r2SCAN+rVV10 run on V2GaC MAX phase, -1% axial strain in the [1-100] direction finished: DOS within ~0.2 eV of EF = 0.560 states/eV per atom, ΔE vs. the undeformed cell = 1.145 meV per atom, uniaxial stress (tension positive) = -3.101 GPa
DFT (LDA) run on Y3PbC in Pm-3m, -1.6% biaxial strain in the (110) plane finished: DOS within ~0.2 eV of EF = 0.456 states/eV per atom
DFT (PBEsol) run on Hf5Au in No. 12 finished: DOS within ~0.2 eV of EF = 1.121 states/eV per atom
DFT (r2SCAN) run on In6GaBi in No. 123, +3% biaxial (100) strain at constant perpendicular cell length finished: DOS within ~0.2 eV of EF = 0.452 states/eV per atom, avg. in-plane stress (+ = tension) = 2.193 GPa
optB88-vdW run on Ti2Pd3NiGe3 in Amm2, -2.25% biaxial strain in the (001) plane, other dimensions held finished: DOS within ~0.2 eV of EF = 0.904 states/eV per atom
DFT (LDA) run on Y2CoPt in No. 123 finished: DOS within ~0.2 eV of EF = 0.621 states/eV per atom, Fermi-surface average of vF = 4.706 10⁵ m/s, DOS spin polarization near EF = -7.56 %, largest local spin magnetic moment μ_spin = 0.202 μB
DFT (PBEsol) run on Hf3TaCu4 in P4/mmm finished: DOS within ~0.2 eV of EF = 1.165 states/eV per atom
DFT (PBEsol) run on Cd4CuO5 in No. 87 finished: DOS within ~0.2 eV of EF = 0.266 states/eV per atom, DOS spin polarization near EF = -93.75 %, largest local spin magnetic moment μ_spin = 0.586 μB